First-principles data

| Compound | Symmetry | Functional | Bulk modulus B_0 [GPa] |
|---|---|---|---|
| Cu5Au3Te | Cmcm | r2SCAN meta-GGA | 58 |